| Crystal | Case | Functional | Remark | Result |
|---|---|---|---|---|
| a-GaZnO (Ga:Zn = 2:1) | Ga atom (bonded to 5 O; 3.59 Å from the defect) at an O vacancy holding one H (charge +1; as H on metal; the missing O was bonded to 3 Ga; nearest metals Ga at 1.7 Å, Ga at 2.1 Å, Ga at 3.0 Å, Ga at 3.0 Å and Zn at 3.1 Å) | DFT (r2SCAN) | such values missed their lab check; a learned potential made the glass | quadrupole coupling C_Q of ⁷¹Ga 18.7 MHz; field-gradient asymmetry η 0.57 |
| Ga2O3 with an amorphous structure | Ga atom (bonded to 5 O; 3.57 Å from the defect) at an O vacancy (charge +2; the missing O was bonded to 3 Ga; nearest metals Ga at 1.6 Å, Ga at 2.5 Å, Ga at 2.7 Å, Ga at 3.2 Å and Ga at 3.3 Å) | DFT (r2SCAN) | not checked against measurements; a learned potential made the glass; without the cell's charged background, about 0.2 eV higher per unit of positive charge; with the core hole its sign may differ | initial-state Ga 1s binding-energy shift (relative to its element's mean in the defect-free film) 0.37 eV; initial-state Ga 1s binding-energy shift (relative to the same atom without the defect) 0.41 eV |
| a-InGaO (In:Ga = 1:2) | O atom (bonded to 1 In and 2 Ga; 2.58 Å from the defect) at interstitial H (charge -1; as H on metal; nearest metals In at 1.8 Å, In at 1.9 Å, Ga at 2.6 Å, Ga at 3.0 Å and Ga at 3.1 Å) | HSE06 on r2SCAN geometries | such values missed their lab check; a learned potential made the glass; usually not the lowest form at this charge; includes a lasting rearrangement of the glass | quadrupole coupling C_Q of ¹⁷O 5.24 MHz |
| a Ge dangling bond (backed by two Ge and one O) near the interface of GeO2 on Ge(001) | 0.9 Å into the Ge from interface 1, total charge 0, reaction: Ge• + NH3 → Ge-NH2 + H | HISS + transition-state theory with a kT/h prefactor | one path at one site in one model; the dangling bond's spin starts on another atom; the bonds that change differ from those named; the released atom ends up bonded, not free; not checked against measurements | log10 of the zero-point-corrected forward rate per second (at 125 °C) -8.6; log10 of the zero-point-corrected forward rate per second (at 400 °C) 0.4; log10 of the zero-point-corrected reverse rate per second (at 125 °C) 8.0; log10 of the zero-point-corrected reverse rate per second (at 400 °C) 10.3 |
| m-HfO2 (space group P21/c) with substitutional Sc at 6.25% of cation sites and H at 3.12% of anion sites | relaxed lattice parameters and positions (zero stress), one Hf30Sc2O62H2 SQS, no configurational averaging | r2SCAN+rVV10 | - | mean Born effective charge of Sc 3.87 e; mean Born effective charge of Hf 5.10 e; mean Born effective charge of O -2.56 e; mean Born effective charge of H -0.90 e |
| a C vacancy near the interface of SiO2 on the polar faces of 4H-SiC (model 3) | 6.4 Å into the 4H-SiC from interface 1, the Si face, (0001), of 4H-SiC against SiO2, at a site bonded to 4 Si | hybrid DFT (HSE06) | one site in one model; this method missed its lab check | transition level above valence band of 4H-SiC (-1/-2) 2.83 eV; transition level below conduction band of 4H-SiC (-1/-2) 0.30 eV; transition level above valence band of amorphous SiO2 (-1/-2) 5.27 eV; transition level below conduction band of amorphous SiO2 (-1/-2) 2.21 eV |
| hydroxylated α-Al2O3(0001), with 15.3 bridging OH per nm² | Al atom (bonded to 3 O and Al of the surface) of the adsorbed product of the step O-H* + (O)2AlEt* → (O)3Al* + C2H6 (earlier: AlEt3 monomer binds at O-H and loses Et as C2H6, then the grafted group loses Et as C2H6 to another O-H), coverage 0.73 per nm² | r2SCAN ΔSCF on r2SCAN+rVV10 geometries | its lab check passed, but had no case like this; the product may have lower forms | core-level Al 2p3/2 binding-energy shift (relative to the substrate's own line) -0.09 eV; initial-state part of the Al 2p3/2 shift (relative to the substrate's own line) -0.35 eV; final-state (screening) part of the Al 2p3/2 shift (relative to the substrate's own line) 0.26 eV |
| product complex for the gas-phase ligand-exchange reaction InF3 + SnCl4 → InClF2 + SnCl3F | singlet spin state | r2SCAN-D4//ωB97X-D3(BJ) | not checked against measurements | enthalpy at 298 K relative to the separated reactants -150.5 kJ/mol |